DFT results

monoclinic Ag6CaIn6 (space group C2/m) | r2SCAN+rVV10 | mean density of states in a window of roughly ±0.4 eV centred on EF 0.306 states/eV per atom
tetragonal Ga5MoSc2 (space group I4mm) | SG4 | mean density of states in a window of roughly ±0.2 eV centred on EF 0.441 states/eV per atom
tetragonal Fe4MnNi5 (110) surface (space group P4/m), 11.7 Å thick | MACE-MPA-0 (machine-learned potential) | surface energy 2.89 J m-2
Au2Ni3Sn2 (space group R-3m) | HSE06 | mean density of states in a window of roughly ±0.2 eV centred on EF 0.337 states/eV per atom
InGa2As3 (space group Pmm2), neutral As-on-In antisite, 24-atom cell, from the pure elements | MACE-MPA-0 (machine-learned potential) | formation enthalpy 1.32 eV
orthorhombic silicon diselenide (space group Ibam), Cu_Si center, 1 in every 12 substituted | r2SCAN+D3(BJ)-ATM | total spin magnetic moment of the cell 1 Bohr magnetons | maximum local spin moment 0.182 Bohr magnetons
Ag2CdSnTe2SSe (space group P1) | PBEsol (remark: doubtful: the gap is so narrow that the bands may be crossed or inverted) | calculated energy band gap 0.04 eV
FrHO (space group Cmc21), S substituting for O, 25% S | HSE06 | length of lattice vector a 4.775 angstrom | lattice constant b 11.67 angstrom | c-axis lattice parameter 5.135 angstrom | average distance from the impurity site to its closest neighbour 2.198 angstrom | volume change per atom 13.49 %